Computed values

amorphous In-Ga-Zn oxide (In:Ga:Zn = 2:1:1), In atom (neighbours O at 2.05, 2.13, 2.26, 2.28 and 2.40 Å; H at 1.83 Å; nearest metal Ga at 3.05 Å; 1.83 Å from the defect) at an O vacancy holding one H (charge +1; as H on metal; the missing O was bonded to 3 In and 1 Zn; nearest metals In at 1.9 Å, In at 2.2 Å, In at 2.3 Å, Ga at 3.5 Å and Zn at 3.5 Å)
functional: r2SCAN meta-GGA
remark: not checked against measurements; a learned potential made the glass; includes a lasting rearrangement of the glass; without the cell's charged background, about 0.2 eV higher per unit of positive charge; with the core hole its sign may differ
initial-state In 1s core-level binding energy shift relative to the In average in the defect-free film: 0.41 eV
initial-state indium 1s core-electron binding energy minus that of the same atom without the defect: 0.46 eV

hydrogenated amorphous SiCN with 39 atomic percent hydrogen (simulated as Si36N22C28H54), reaction Si-CH3 + NH3 → Si-NH2 + CH4 of one molecule with one Si-CH3 bond, at one 1.87 Å bond picked for a low transition state, with the attacked Si bonded to 2 N and 2 C, and the leaving C to 3 H and 1 Si at angles of 109°, 110° and 114° to the bond
functional: PBE0-D3(BJ) on r2SCAN+rVV10 geometries
remark: the same calculation in r2SCAN+rVV10 missed its lab check on reaction energies; the glass is a bond-switching model
energy change on reaction (starting from the free gas and the empty glass, by-product lost to the gas phase, negative if energetically favoured): -0.81 eV

gas-phase reaction Ir(MeCp)(cod) → Ir(MeCp) + cod, cod: 1,5-cyclooctadiene
functional: a collision-limit estimate on ωB97M(2)//PBE0-D3(BJ) with Lindemann falloff
remark: not checked against measurements; the products need a change of spin
log10(k_max / s⁻¹) at 300 °C in 100 Pa N2, with k_max an upper bound on the rate constant: -27.2

gas-phase dissociation TiCl2(OtBu) → TiCl2 + OtBu
functional: ωB97M-V//ωB97X-D3(BJ)
remark: not checked against measurements
BDE at 0 K: 4.58 eV

amorphous InGaZnO4 of low density (4.75 g/cm³), In atom (neighbours O at 2.07, 2.09, 2.15, 2.16 and 2.25 Å; nearest metal Ga at 2.98 Å; 2.73 Å from the defect) at an O vacancy holding two H (charge +1; as two H on metals; the missing O was bonded to 1 In and 3 Zn; nearest metals Zn at 1.8 Å, In at 2.0 Å, Zn at 2.1 Å, Zn at 3.0 Å and Zn at 3.1 Å)
functional: r2SCAN meta-GGA
remark: a learned potential made the glass; the structure isn't a minimum in HSE06; this method's Ga and In couplings were 30 to 70% too small in two measured radicals; the isotropic part lacks core polarization; this form is never the stable one in HSE06
¹¹⁵In Fermi contact hyperfine coupling: -40.2 MHz
¹¹⁵In hyperfine coupling tensor principal component (smallest in magnitude): -38.4 MHz
¹¹⁵In A-tensor principal value (middle by absolute value): -40.6 MHz
strongest principal hyperfine coupling to the indium-115 nucleus: -41.6 MHz

clean (110) surface of tungsten, pyrrole adsorbed, 1.13 nm² cell
functional: r2SCAN+rVV10
shortest C–W distance between the molecule and the surface (C in the molecule, W in the surface): 2.19 Å
shortest N–W distance between the molecule and the surface (N in the molecule, W in the surface): 2.21 Å
Δd/d_0 of the molecule's most elongated C-C bond upon adsorption: 9 %
net Bader charge of the adsorbed molecule: -1.10 e

neutral Ga atom interacting with a neutral Kr atom in vacuum, lowest electronic state found, head-on collision, by centre-of-mass energy
functional: scalar-relativistic r2SCAN
remark: not checked against measurements
distance of closest approach at 1 eV: 2.331 Å
distance of closest approach at 3 eV: 2.016 Å
distance of closest approach at 10 eV: 1.671 Å
distance of closest approach at 30 eV: 1.372 Å
distance of closest approach at 100 eV: 1.061 Å
distance of closest approach at 300 eV: 0.818 Å

Si-H oxidation in Si(GeH3)(SiH3)2-H (SiGe model cluster) by CH3COOOH(aq), 3 further explicit waters, etchant at 1 mol/L, one-step oxidation
functional: PBE0-D3(BJ)/SMD//B3LYP-D4
remark: this method missed its lab check; B3LYP-D4 and ωB97M-V disagree, so the saddle may be misplaced
maximum Gibbs energy rise from the reactants or any minimum to a later transition state at 25 °C: 110.9 kJ mol⁻¹
log10 k (Eyring, per bond, k in s⁻¹, 25 °C, 1 M etchant): -6.6

interstitial N at the metastable form of the coincidence interface of Al-terminated θ-CuAl2(001) with N-terminated WC-type TaN(0001), most stable site, one solute atom per 1.08 nm², matched at 3:15 surface cells, rotated by 15°, TaN strained by 0.1% and -3.7%
functional: r2SCAN meta-GGA
remark: an idealized interface, with no sites tried inside the TaN; the clean interface may be only metastable; a lower structure may exist
closest N-Al separation at the solute atom: 1.79 Å
volume of the Voronoi polyhedron around the N solute: 10.0 Å^3

aqueous [SiO2(C6H5O)(OH)]²⁻, tetrahedral, singlet, ligand bound by 1 phenolic O; ligand, in any protonation state: phenolate
functional: ωB97M-V/SMD//B3LYP-D4 with no outer waters
net atomic charge of silicon from intrinsic atomic orbitals: 1.77 e
intrinsic atomic orbital charge on the phenolate ligand: -0.63 e
average partial charge on an oxo oxygen atom from intrinsic atomic orbital analysis: -1.28 e
hydroxo ligand charge q(OH) from IAO population analysis: -0.57 e
charge of the most positive hydrogen atom in the intrinsic atomic orbital basis: 0.395 e

the reaction SiH4* + Cl* → SiH3* + HCl* on Ni/Si-terminated NiSi(010) (axes b < a < c)
functional: harmonic transition-state theory on rev-vdW-DF2
remark: this method missed its lab check on barriers
log10 of the forward reaction rate per site in s⁻¹ at unit coverages and 200 °C: 1.2
log10 of the forward reaction rate per site in s⁻¹ at unit coverages and 300 °C: 3.4
log10 of the forward reaction rate per site in s⁻¹ at unit coverages and 400 °C: 4.9

Al on W's site in a stack of monoclinic HfO2(010) between W(110) electrodes with 5.6 more O per nm², in the electrode's outer plane at interface 1, at a site bonded to 1 O + 10 W, 9.4×10¹³ per cm²
functional: LAK
remark: one site in one model; not checked against measurements
formation energy at the electrode's Fermi level (against fcc Al and bcc W): -0.95 eV

near-interface oxygen vacancy in a-Al2O3/a-In3GaZn2O8, 4.2 Å into the amorphous Al2O3 from interface 2, at a site bonded to 3 Al, Fermi level at the VBM of amorphous In3GaZn2O8, against O2 molecules
functional: r2SCAN meta-GGA
remark: one site in one model; not converged with the cell's size; an unsure charge correction; a lower structure may be missing; not checked against measurements
ΔH_f (q = +2): 0.55 eV

MoSi2(10-11) surface reaction CHNH* → HCN* + H* (hexagonal crystal structure, Si-terminated slab)
functional: optB88-vdW//rev-vdW-DF2
remark: the same calculation in rev-vdW-DF2 missed its lab check
activation barrier relative to the adsorbed reactant: 1.34 eV

low-k organosilicate glass (SiCOH) with a 1:3 CH3:Si ratio (Si30C10O55H30 supercell), reaction Si-CH3 + HCl → Si-Cl + CH4 of one molecule with one Si-CH3 bond, at one 1.83 Å bond picked as typical, with the attacked Si bonded to 3 O and 1 C, and the leaving C to 3 H and 1 Si at angles of 109°, 111° and 112° to the bond, in the product
functional: r2SCAN+rVV10
remark: the glass is a bond-switching model
attacked-Si Bader charge: 3.20 e
net Bader charge on the reacting molecule's Cl: -0.76 e

3R-MoS2 (R3m), Co on Mo's site
functional: HSE06 hybrid DFT
remark: less sure for a partly filled d or f shell; this method missed its lab check
E(0/-1) - E_VBM: 0.38 eV
E_CBM - E(0/-1): 0.96 eV
E(-1/-2) - E_VBM: 0.84 eV
E_CBM - E(-1/-2): 0.49 eV

Si2ON2 (Cmc21), interstitial Na
functional: DD-RSH-CAM
remark: this charge state isn't settled
nearest-neighbour Na–O distance, charge state -1: 2.10 Å
nearest-neighbour Na–O distance, charge state -2: 2.32 Å
nearest-neighbour Na–N distance, charge state -3: 2.32 Å

F-substituted anatase TiO2(101), with 2.6 O/nm² of the initially bare surface replaced by 2 F per O, 1.16 nm² cell
functional: rev-vdW-DF2//r2SCAN+rVV10
vacuum potential energy step change from the unmodified surface, relative to the deep-slab potential: 0.98 eV

interstitial O in amorphous In-Ga-Zn-O with an In:Ga:Zn atomic ratio of 4:1:1, at a site where it rests at charge 0 as a peroxide ion, with O bonded to In at 2.21 Å, In at 2.24 Å, and O bonded to In at 2.16 Å, In at 2.19 Å, In at 2.36 Å
functional: HSE06 (relaxed in HSE06)
remark: a learned potential made the glass; not checked against measurements, and a related check on crystals missed; one site in one model; includes a lasting rearrangement of the glass
E_CBM - E(0/-1): 0.27 eV
E_CBM - E(-1/-2): 1.09 eV
E(0/-1) - E_VBM: 1.99 eV
E(-1/-2) - E_VBM: 1.17 eV

CH3C(CH2)O adsorbed on Cu(111)
functional: optB88-vdW//rev-vdW-DF2
remark: the same calculation in rev-vdW-DF2 missed its lab check
formation energy taking CH4(g), H2O(g) and H2(g) as reference states: 2.81 eV

gaseous GeMe3(StBu), name: (tert-butanethiolato)trimethylgermane
functional: PBE0-D3(BJ)//ωB97X-D3(BJ)
remark: not checked against measurements
vertical ionization energy: 8.05 eV
adiabatic ionization energy: 7.80 eV

CH3C(CH2)OH* dissociation to CH3C(CH)OH* + H* on the CoSi2(110) surface exposing both Co and Si
functional: RPBE//rev-vdW-DF2
remark: not checked against measurements
Δ_rE for separately adsorbed species: 0.06 eV

hydroxylated monoclinic ZrO2(-111) facet bearing 4.5 bridging OH groups per square nanometer, reaction OH* + aniline → NHPh* + H2O, 1.33 nm² cell, gas at 10 Pa
functional: transition-state theory on rev-vdW-DF2//r2SCAN+rVV10
remark: this method missed its lab check on sticking probabilities
log10 of the reaction probability per surface collision at 250 °C: -2.3

near-interface oxygen vacancy in a-Al2O3/a-InGaZnO4, 5.1 Å into the amorphous InGaZnO4 from interface 1, at a site bonded to 2 Ga + 2 Zn, Fermi level at the VBM of amorphous InGaZnO4, against O2 molecules
functional: HISS
remark: one site in one model; not checked against measurements
ΔH_f (q = +1): 1.54 eV
ΔH_f (q = 0): 4.46 eV